Computed values

- tetragonal Cu2PdO3 (P42/mmc): r2SCAN+U magnetic moment 0.00 μB per atom
- monoclinic Ca11Fe2N10 (Cm): r²SCAN (remark: the magnetic order is undecided) magnetic moment 0.00 μB per atom
- GaAl3P4 (P3m1): HSE06 magnetic moment 0.00 μB per atom
- orthorhombic Ba9AgCd4Sb9 (Pmc21): r2SCAN+rVV10 magnetic moment 0.00 μB per atom